Computed values

Formula & Case & Method & Remark & Result \\
\hline
a free-standing (10-10) film of 6 cation layers cut from wurtzite (P63mc) ZnO & 2×1 cell, bare, doped with 1 In for Zn and 1 N for O per 34 Å² cell, dopants in the middle layers & one-shot HSE06 on r2SCAN+rVV10 orbitals and geometries & not checked against measurements & solution energy (taking up bixbyite In2O3 and NH3 and giving off wurtzite ZnO and H2O) 1.982 eV per In \\
unsupported (001) nanosheet comprising 6 cationic layers of orthorhombic Pca21-Hf$_{0.5}$Zr$_{0.5}$O$_2$ & P along c, Hf and Zr in alternate planes, 1×2 periodicity, 2 OH⁻ on the positive polar surface and 2 H⁺ on the negative polar surface, doping 2 In_Hf and 1 V_O per 53 Å², dopant sites in the central layers & r2SCAN+rVV10 & not checked against measurements; includes a rearrangement of a face & E$_{sol}$ per In (bixbyite In$_2$O$_3$ → monoclinic HfO$_2$) 0.252 eV per In \\